[DFT-HSE06] W6SeS3 in Amm2 (remark: doubtful: it includes the strain energy of another functional's geometry): energy of mixing from W3S2 and W3Se2 in the I4/mmm structure = 9.955 meV/atom